DFT results

When cadmium/aluminum nitride (0001) is calculated with DFT (r2SCAN), the interface energy is 1.78 J/m2.

We ran r2SCAN+rVV10 with HSE06 band edges on rubidium fluoride (100) (Fm3̄m) grown on barium orthovanadate (011̄2) (R3̄m) and found that its valence band discontinuity ΔE_v (positive if higher in RbF) is -1.25 eV and its conduction band discontinuity ΔE_c (positive if higher in RbF) is 1.15 eV.

We ran r2SCAN+rVV10 on chromium(110) (Im3̄m) on zinc tin phosphide (110) (I4̄2d) (remark: this method failed a lab check: work of separation) and found that its interface separation energy is 3.03 J/m2.

When Cccm SrGa2Te4(010) on I41/amd HfSiO4(100) is calculated with r2SCAN+rVV10, the interface separation energy is 0.66 J/m2, the minimum interfacial distance is 2.42 Å and the potential step due to the interface dipole is -1.02 eV.

When Ti₅Te₄(100) (I4/m) on AlInN₂(010) (Pmc2₁) [wurtzite (10-10)] is calculated with r2SCAN+rVV10, the minimum interfacial distance is 1.92 Å and the potential step due to the interface dipole is -0.32 eV.

When Nb3Ru on amorphous HfO2 is calculated with r2SCAN with HSE06 band edges (remark: a learned potential made the glass; doubtful), the hole Schottky barrier is 4.049 eV.

We ran r2SCAN+rVV10 on ruthenium(0001) (P6₃/mmc) on AlGaAs₂(100) (P4̄m2) [zincblende (110)] (remark: this method failed a lab check: work of separation) and found that its interface separation energy is 2.70 J/m2.

We ran r2SCAN with HSE06 band edges on Fe₃Mg on an a-HfSiO₄ substrate (remark: a learned potential made the glass; doubtful) and found that its hole Schottky barrier is 4.917 eV.

We ran r2SCAN+rVV10 on Ba₅Ta₄O₁₅(0001) (P3̄m1) on rubidium selenide (111) (Fm3̄m) and found that its interface separation energy is 0.95 J/m2, its minimum interfacial distance is 2.84 Å and its potential step due to the interface dipole is -0.03 eV.

When YSi on Si(111), with segregated W is calculated with r2SCAN with HSE06 band edges (remark: this method failed its lab check), the electron Schottky barrier is 0.38 eV and the hole Schottky barrier is 0.74 eV.

We ran DFT (r2SCAN) on trichromium silicide/CdZnTe₂(110) and found that its interface energy is 2.23 J/m2.

We ran hybrid DFT (HSE06) on cadmium telluride (100) (F4̄3m) grown on indium antimonide (100) (F4̄3m), fit 2 and found that its valence band discontinuity ΔE_v (positive if higher in CdTe) is -0.47 eV. Experiment gives the interface of InSb with CdTe a valence band offset of 0.87 eV (in size, (100) face, room temperature deposit, not ordered, abrupt interface, soft X-ray photoemission).

We ran r2SCAN+rVV10 on pentatitanium trisilicide (0001) (P6₃/mcm) on molybdenum dioxide (100) (P4₂/mnm) and found that its interface separation energy is 3.51 J/m2, its minimum interfacial distance is 1.90 Å and its Φ(Ti₅Si₃) − Φ(MoO₂) is -3.37 eV.

When tellurium trioxide (011̄2) (R3̄c) on platinum tetrafluoride (010) (Fdd2) is calculated with r2SCAN+rVV10, the interface separation energy is 1.09 J/m2, the minimum interfacial distance is 1.96 Å and the potential step due to the interface dipole is -1.94 eV.

We ran DFT (r2SCAN) on TiCu/germanium(001) and found that its interface energy is -0.30 J/m2.

When titanium monosilicide (001) (Pnma) on barium carbonate (001) (Pnma) is calculated with r2SCAN+rVV10 (remark: this method failed a lab check: work of separation), the interface separation energy is 0.94 J/m2.